1. Sr2SnF8 (C2/m), electrons: r2SCAN+SOC Seebeck coefficient S at T = 300 K and doping concentration 1e+18 cm⁻³ -458 μV/K, Seebeck coefficient S at T = 300 K and doping concentration 1e+19 cm⁻³ -264 μV/K, Seebeck coefficient S at T = 300 K and doping concentration 1e+20 cm⁻³ -100 μV/K, Seebeck coefficient S at T = 300 K and doping concentration 1e+21 cm⁻³ -24 μV/K